Calculated properties

Within HSE, TiNb2AlC2 (P3m1, no. 156) is found to have a density of states within about 0.4 eV of the Fermi energy of 0.282 states/eV per atom.
TaVCu6Zn4 (I4/mmm, no. 139) was studied in HISS (remark: doubtful: it relaxed to a cell whose proportions differ from the given one's by over 8%), where its density of states within about 0.4 eV of the Fermi energy equals 0.314 states/eV per atom.
Within GGA-PBEsol, Zr8Co2NiPd (P422, no. 89) is found to have a density of states within about 0.4 eV of the Fermi energy of 1.198 states/eV per atom.
Within r²SCAN, ZrNb2MoS8 (P3m1) is found to have a density of states within about 0.4 eV of the Fermi energy of 0.291 states/eV per atom, a DOS spin polarization near EF of -32.25 % and a highest spin magnetic moment among all atomic sites of 0.501 μ_B.